DD-r²SCANH with spin-orbit coupling run on Cu2Se3Zr in C2/m, No. 12 finished: excess of the smallest direct bandgap over the fundamental bandgap at the DD-r2SCANH level = 0.26 eV
r²SCAN+DMFT at 600 K with U = 3 eV and a fixed double counting run on Co4Ga3Ge in Im-3m, No. 229, u: 3.0, double counting: fixed, bands: r2scan, kelvin: 600, wavelength: 5000 finished: calculated paramagnetic-state gap in the dynamical mean-field theory calculation of optical properties = 0.0 eV, reflectivity at 5000 nm (DMFT) = 92 %, DMFT absorption coefficient at 5000 nm = 38.5 per μm, optical spectral weight ratio SW_DMFT/SW_band (0.5 eV cutoff) = 91 %, DMFT-calculated solar-weighted absorptance of the optically smooth metal = 46 %, DMFT luminous transmittance of a 10 nm thick metallic film = 32 %
r²SCAN+rVV10 run on BeS5Zn4 in I-4m2, No. 119 finished: calculated E_gap = 3.09 eV
r²SCAN+rVV10 run on Se4TeY5 in C2/m, No. 12 finished: elastic shear modulus = 35 GPa, elastic modulus (E) = 92 GPa
r²SCAN run on silver tetrathioarsenate in Pmn2_1, No. 31 finished: r2SCAN high-frequency relative permittivity = 7.56
HSE06+D3 run on zircon scandium orthovanadate finished: heat of formation = -2.99 eV per atom
r²SCAN run on Ga2NiSc in Cmcm, No. 63 finished: current spin polarization (I_maj − I_min)/(I_maj + I_min) = 0.00 %, lowest intraband plasma frequency over all polarization directions = 3.35 eV, intraband plasma frequency maximised over crystal directions = 4.91 eV, resistivity–MFP product = 15.7 10⁻¹⁶ Ω m², ρ0λ along the optimal transport axis = 11.1 10⁻¹⁶ Ω m², (ρλ)_max (worst axis) = 21.3 10⁻¹⁶ Ω m²
Boltzmann equation in r²SCAN+rVV10 run on Sr2CaP2 in Cmc21 finished: ratio of coherence conductivity κc to total lattice thermal conductivity κL at 300 K (BTE with the r2SCAN functional) = 8.00 %, ratio of maximum to minimum directional lattice thermal conductivity at 300 K from the Boltzmann transport equation with the r2SCAN functional = 1.34, worst-direction phonon thermal conductivity kph at 300 K (Boltzmann transport, r2SCAN) = 1.74 W/mK, mean phonon Γ/ω at 300 K (r2SCAN BTE) = 2.30 %, mean phonon thermal conductivity κph at 300 K calculated using r2SCAN with van der Waals corrections = 1.96 W/mK